We ran r2SCAN meta-GGA on Mn₂Fe₃Pt₂Pd in Pmm2, #25 (remark: not the ground state; doubtful: it relaxed to a cell whose proportions differ from the given one's by over 8%) and found that its formation energy from the elements is -0.3 eV per atom.

We ran GGA-PBEsol on RbNdO₂ in R3̄m, #166 and found that its formation energy from the elements is -2.6 eV per atom.

We ran RPA@r2SCAN on V₃Al in P6₃/mmc, #194 and found that its formation energy from the elements is -0.1 eV per atom.

When Pt4Cu3AgSb8 in P-3m1 is calculated with GGA-PBEsol, the formation energy from the elements is -0.3 eV per atom.

We ran r2SCAN+D3(BJ)-ATM+SOC on Ta₂MoS₅Se in Cm, #8 (remark: doubtful: it includes the strain energy of another functional's geometry) and found that its formation energy from the elements is -1.1 eV per atom.

When Sc6GaAl in P-6m2 is calculated with r2SCAN meta-GGA, the formation energy from the elements is -0.3 eV per atom.

We ran vdW-DF-C09 on Sr2PtPdPb4 in Amm2 (remark: doubtful: it includes the strain energy of another functional's geometry) and found that its formation energy from the elements is -0.6 eV per atom.

We ran rev-vdW-DF2 on SnMoS₃Se in C2/m, #12 and found that its formation energy from the elements is -0.4 eV per atom.